DFT results

Crystal & Symmetry & experiment & Theory & Result \\
\hline
orthorhombic HfZr$_2$N$_4$ & #63 & - & DFT-r2SCAN & mass per unit volume 8.14 g/cm³; decomposition energy ΔE$_d$ (compound minus competing phases) 59 meV atom⁻¹; cohesion energy 7.04 eV atom⁻¹ \\
half-Heusler ZrCoBi & - & - & r2SCAN+rVV10 & mass per unit volume 10.19 g/cm³; decomposition energy ΔE$_d$ (compound minus competing phases) -93 meV atom⁻¹; cohesion energy 4.94 eV atom⁻¹ \\
tetragonal Sc$_5$ZrCo$_4$ & #123 & - & DFT-r2SCAN & mass per unit volume 5.33 g/cm³; decomposition energy ΔE$_d$ (compound minus competing phases) 35 meV atom⁻¹; cohesion energy 4.70 eV atom⁻¹; density of states at the Fermi level 0.49 per eV per atom \\
hexagonal Mn$_3$Fe$_2$Ge$_3$ & #193 & - & DFT-r2SCAN & mass per unit volume 7.49 g/cm³; decomposition energy ΔE$_d$ (compound minus competing phases) 15 meV atom⁻¹; cohesion energy 3.97 eV atom⁻¹; density of states at the Fermi level 0.44 per eV per atom \\
orthorhombic Nd$_2$Hf$_3$O$_8$Cl$_2$ & #60 & - & r2SCAN+rVV10 & mass per unit volume 7.16 g/cm³; decomposition energy ΔE$_d$ (compound minus competing phases) 113 meV atom⁻¹ \\
tetragonal Li$_2$NiF$_4$ & #91 & Li2NiF4 (inverse spinel, Fd-3m): density = 3.44 g/cm³ & r2SCAN+U & mass per unit volume 3.49 g/cm³ \\
Hf6Co7Al16 & Fm-3m & - & DFT-r2SCAN & mass per unit volume 7.50 g/cm³; decomposition energy ΔE$_d$ (compound minus competing phases) -9 meV atom⁻¹; cohesion energy 4.97 eV atom⁻¹; density of states at the Fermi level 0.56 per eV per atom \\
cubic Cu$_3$TiSe$_4$ & #215 & - & DFT-r2SCAN & mass per unit volume 5.16 g/cm³; decomposition energy ΔE$_d$ (compound minus competing phases) -17 meV atom⁻¹; cohesion energy 3.95 eV atom⁻¹; density of states at the Fermi level 1.10 per eV per atom \\
tetragonal Ti$_8$RhCu$_3$ & #123 & - & DFT-r2SCAN & mass per unit volume 6.13 g/cm³; decomposition energy ΔE$_d$ (compound minus competing phases) 11 meV atom⁻¹; cohesion energy 4.79 eV atom⁻¹; density of states at the Fermi level 0.42 per eV per atom \\
orthorhombic Ba$_2$CoO$_4$ & #62 & - & r2SCAN+U & mass per unit volume 5.61 g/cm³; decomposition energy ΔE$_d$ (compound minus competing phases) -18 meV atom⁻¹ \\
LiCr2Mo3O12 & P21/c & - & r2SCAN+U & mass per unit volume 3.75 g/cm³; decomposition energy ΔE$_d$ (compound minus competing phases) 68 meV atom⁻¹ \\
Cd2SnSiP4 & I-4 & - & r2SCAN+rVV10 & mass per unit volume 4.46 g/cm³; decomposition energy ΔE$_d$ (compound minus competing phases) 3 meV atom⁻¹; cohesion energy 3.36 eV atom⁻¹ \\
orthorhombic KCuHfS$_3$ & #63 & - & DFT-r2SCAN & mass per unit volume 4.90 g/cm³; decomposition energy ΔE$_d$ (compound minus competing phases) -74 meV atom⁻¹; cohesion energy 4.81 eV atom⁻¹ \\
hexagonal Sm$_3$Lu & #194 & - & DFT-r2SCAN & mass per unit volume 7.80 g/cm³; density of states at the Fermi level 1.22 per eV per atom \\
orthorhombic BaMg$_2$S$_3$ & #71 & - & DFT-r2SCAN & mass per unit volume 3.35 g/cm³; decomposition energy ΔE$_d$ (compound minus competing phases) 24 meV atom⁻¹ \\
cubic CaTh$_3$As$_4$ & #221 & - & DFT-r2SCAN & mass per unit volume 7.93 g/cm³; decomposition energy ΔE$_d$ (compound minus competing phases) -10 meV atom⁻¹; cohesion energy 5.54 eV atom⁻¹; density of states at the Fermi level 0.32 per eV per atom \\
NaLiFe2Sn4O12 & C2 & - & r2SCAN+U & mass per unit volume 5.06 g/cm³; decomposition energy ΔE$_d$ (compound minus competing phases) 157 meV atom⁻¹ \\
defect chalcopyrite HgGa$_2$Se$_4$ & - & density = 6.185 g/cm³ (tetragonal, X-ray density) & DFT-r2SCAN & mass per unit volume 5.95 g/cm³; decomposition energy ΔE$_d$ (compound minus competing phases) -31 meV atom⁻¹; cohesion energy 2.93 eV atom⁻¹ \\
trigonal CdAs$_2$O$_6$ & #162 & - & DFT-r2SCAN & mass per unit volume 5.97 g/cm³; decomposition energy ΔE$_d$ (compound minus competing phases) -65 meV atom⁻¹; cohesion energy 4.06 eV atom⁻¹ \\
tetragonal Zn$_4$BeS$_5$ & #119 & - & DFT-r2SCAN & mass per unit volume 3.87 g/cm³; decomposition energy ΔE$_d$ (compound minus competing phases) 22 meV atom⁻¹; cohesion energy 3.45 eV atom⁻¹ \\
Y3AlN & Pm-3m & - & DFT-r2SCAN & mass per unit volume 4.71 g/cm³; decomposition energy ΔE$_d$ (compound minus competing phases) -74 meV atom⁻¹; cohesion energy 5.21 eV atom⁻¹; density of states at the Fermi level 0.40 per eV per atom \\
CdZn4Se4S & Imm2 & - & r2SCAN+rVV10 & mass per unit volume 5.24 g/cm³; decomposition energy ΔE$_d$ (compound minus competing phases) 13 meV atom⁻¹; cohesion energy 3.02 eV atom⁻¹ \\
tetragonal AgHg$_2$AlS$_4$ & #121 & - & DFT-r2SCAN & mass per unit volume 5.86 g/cm³; decomposition energy ΔE$_d$ (compound minus competing phases) 22 meV atom⁻¹; cohesion energy 2.96 eV atom⁻¹ \\
orthorhombic Sc$_2$Si & #62 & - & r2SCAN+rVV10 & mass per unit volume 3.22 g/cm³; decomposition energy ΔE$_d$ (compound minus competing phases) 60 meV atom⁻¹; cohesion energy 5.08 eV atom⁻¹; density of states at the Fermi level 0.46 per eV per atom \\